- am-InGaZnO4, In atom (neighbours O at 2.13, 2.13, 2.18, 2.21 and 2.21 Å; H at 2.44 Å; nearest metal Zn at 3.13 Å; 1.96 Å from the defect) at an O vacancy holding one H (charge 0; as H on metal; the missing O was bonded to 3 In and 1 Ga; nearest metals Ga at 1.7 Å, In at 2.0 Å, In at 2.3 Å, In at 2.5 Å and Ga at 3.4 Å): LAK on r2SCAN geometries (remark: not checked against measurements; a learned potential made the glass; the isotropic part lacks core polarization; this form is never the stable one in HSE06) ¹¹⁵In Fermi contact hyperfine coupling 253 MHz, ¹¹⁵In A-tensor principal value (smallest by absolute value) 247 MHz, ¹¹⁵In HFCC (intermediate-magnitude principal component) 247 MHz, largest-magnitude principal value of the ¹¹⁵In hyperfine tensor 265 MHz
- strontium and zirconium co-doped zinc blende AlN, 16.7 at.% Sr and 16.7 at.% Zr on the cation sublattice, fully relaxed, single Al32Sr8Zr8N48 SQS: PBEsol (remark: not checked against measurements) unit-cell parameter a 4.649 Å